Compound & Case & Functional & Result \\
\hline
α-cristobalite SiO2(101) with 4.9 single silanols per nm² & etch step (*O)3SiF + HF(g) + H2O(g) → (*O)2SiF2 + *OH + H2O(g) (HF breaking the Si-O back bond, with H2O as the proton's relay; biaxially strained by +2%), 1.70 nm² cell & HSE06-D3(BJ)//r²SCAN+rVV10 & calculated gap between the highest occupied and lowest unoccupied levels of the thin slab before reaction, including surface states 7.63 eV; energy of the highest occupied state of the initial slab, referenced to vacuum -9.05 eV; lowest unoccupied level of the slab relative to the vacuum level before reaction -1.42 eV; calculated thin-slab bandgap (transition state, surface states included) 7.04 eV; calculated gap between the highest occupied and lowest unoccupied levels of the thin slab, surface states included, after the step and loss of any gaseous product 7.58 eV; position of the slab's highest occupied electronic level after the step and loss of any gaseous product (vacuum level set to zero) -8.96 eV \\
β-Si$_3$N$_4$(0001) with respective NH$_2$ and NH surface densities of 6.0 and 6.0 nm⁻² & reaction N-W(NtBu)2(NMe2)* + N2H4 → N-W(NtBu)2(NHNH2)* + HNMe2 (co-reactant's ligand exchange; following N-H* + W(NtBu)2(NMe2)2 → N-W(NtBu)2(NMe2)* + HNMe2; the grafted W is bonded to one NH of the surface), computational cell spanning 1.50 nm^2 & HSE06-D3(BJ)//r²SCAN+rVV10 & calculated gap between the highest occupied and lowest unoccupied levels of the unreacted thin slab (surface states included) 4.07 eV; energy of the slab's highest occupied state with respect to vacuum prior to reaction -4.93 eV; slab LUMO energy relative to vacuum before the reaction step -0.86 eV; calculated electronic gap of the thin slab model with its surface states following the reaction and release of any volatile product 4.02 eV; top of the slab's occupied states referenced to vacuum after the step once any gaseous product has left -4.92 eV; post-reaction slab LUMO (vs. vacuum, any volatile product removed) -0.91 eV \\